First-principles data

## dissociation step *CH2CH → *CH2 + *CH on the (321) facet of Mo
r2SCAN+rVV10//rev-vdW-DF2 results
remark: the same calculation in rev-vdW-DF2 missed its lab check; the barrier may be too low, as DFT didn't follow the whole path
reaction barrier measured from the adsorbed reactant: 0.85 eV

## the reaction Ru(cyclo[CCHCHCHCHCH])(chd)* → Ru(chd)* + cyclo[CCHCHCHCHCH]* on Ru(10-11), chd: 1,3-cyclohexadiene
optB88-vdW//rev-vdW-DF2 results
remark: the same calculation in rev-vdW-DF2 missed its lab check
reaction barrier measured from the adsorbed reactant: 0.65 eV